formula; space group; functional; R(450 nm) [%]; R(550 nm) [%]; R(633 nm) [%]; R(650 nm) [%]
La3Ag4Au4; Immm, No. 71; r²SCAN; 44; 54; 61; 63
BaPtCuGa; R3m, No. 160; r²SCAN; 46; 50; 57; 58
La2YBi3; P-3m1, No. 164; r²SCAN+rVV10; 40; 39; 39; 39
La3Pd2In3; C2/m; r²SCAN; 47; 57; 59; 59
Y3CuIn3Ge2; P-62m, No. 189; r²SCAN; 56; 51; 51; 52
Cu3Ga; I4/mmm, No. 139; r²SCAN; 52; 64; 78; 80
YCoAl2; Cmcm, No. 63; r²SCAN; 54; 51; 51; 52
LaPTe; P21/m, No. 11; r²SCAN+rVV10; 37; 36; 33; 33
Y6Ag5Sb; Immm, No. 71; r²SCAN; 38; 42; 50; 51
Ni2Ga; P-3m1, No. 164; r²SCAN; 46; 55; 60; 61
Mg6Zn2Al; Immm; r²SCAN; 86; 85; 85; 85
CuPd4Se8; R-3m, No. 166; r²SCAN; 52; 57; 57; 57